{"compound": "BaAuP", "space_group": "P2₁3", "method": "r2SCAN+rVV10", "minimum Au–P interatomic distance [Å]": 2.47, "minimum Ba–P interatomic distance [Å]": 3.18}
{"compound": "Sr3Pt4Zn7", "space_group": "C2/m", "method": "r2SCAN", "minimum Pt–Zn interatomic distance [Å]": 2.53, "nearest-neighbour Zn–Zn distance [Å]": 2.65, "minimum Sr–Pt interatomic distance [Å]": 3.10}